DFT results

Compound, Symmetry, Case, Method, Remark, Result
tetragonal CaMg₄Au₂ intermetallic, "P4₂/mnm, tetragonal", -, HSE06, -, N(E) within ~0.4 eV of EF 0.338 states/eV per atom
tetragonal ditantalum silicide, "I4/mcm, tetragonal", -, optPBE-vdW, -, N(E) within ~0.4 eV of EF 0.614 states/eV per atom
tetragonal Sc₃PdAg₂ intermetallic, "P4/mmm, tetragonal", "neutral Pd antisite on the Sc site (PdSc) (14-fold site), 24-atom cell", r2SCAN, -, N(E) within ~0.4 eV of EF 0.756 states/eV per atom
tetragonal FeCoPt intermetallic, "I4mm, tetragonal", "(110) surface plane, 9.5 Å film", HSEsol, -, N(E) within ~0.2 eV of EF 0.332 states/eV per atom; spin polarization around the Fermi energy -50.74 %; largest on-site spin moment 3.521 μB
HfTeSe4, C2/m, "neutral Se vacancy (next to 2 Hf and 1 Te), 36-atom cell, from the pure elements", optB88-vdW, -, ΔEf 1.66 eV
Ti4Ga2CN, P-3m1, "Pb substituting for Ti (next to 3 C), 1 in 16", HSE06, -, N(E) within ~0.4 eV of EF 0.302 states/eV per atom
Bi3SeS3, P21/m, "Sb substituting for Se, 1 in 4", rev-vdW-DF2, -, N(E) within ~0.4 eV of EF 0.299 states/eV per atom
rhombohedral cesium lead arsenide (CsPbAs), "R3m, rhombohedral", "(010) surface plane, 10.9 Å film", SG4, doubtful: it includes the strain energy of another functional's geometry, specific surface energy 0.33 J/m2